Simulation summary

The (101) surface of GaPtSi (P4/nmm, no. 129) (thickness t = 10.1 Å) was studied in mTASK, where its work function Φ equals 4.67 eV.
The (100) surface of CoNiPt2 (I4/mmm, no. 139) (thickness t = 9.4 Å) was studied in r2SCAN, where its density of states N(E) averaged over approximately E_F ± 0.2 eV equals 0.827 states/eV per atom, its DOS spin polarization near E_F equals -56.05 % and its highest spin moment of any atom equals 2.283 μ_B.
Within MS-B86bl, the (101) surface of CaPt3Sc2 (P4/mmm, no. 123) (thickness t = 12.4 Å) is found to have a work function Φ of 3.31 eV.
MoN4U (P4/mmm, no. 123) was studied in HSEsol, where its density of states N(E) averaged over approximately E_F ± 0.4 eV equals 0.271 states/eV per atom.
The (11-20) surface of GdNaSe2 (R-3m, no. 166) (thickness t = 4.1 Å) was studied in HSE06, where its ionization potential equals 5.92 eV.
Within MACE-MPA-0 (machine-learned potential), the (001) surface of HfSiTa (I4/mmm, no. 139) (thickness t = 21.7 Å) is found to have a surface energy γ of 1.78 J m⁻².
Within r2SCAN, the Na_Zn defect in chalcopyrite P2SiZn (I-42d, no. 122) (1/8 substitution) is found to have a computed max. energy gap near E_F of 1.224 eV and a computed E_gap (HOMO-LUMO) of 0.000 eV. Experimentally, undoped P2SiZn (chalcopyrite, I-42d) has a band gap of 2.07 eV.
Within PBEsol, K2HfTaO6 (Fm-3m) is found to have a density of states N(E) averaged over approximately E_F ± 0.4 eV of 0.494 states/eV per atom.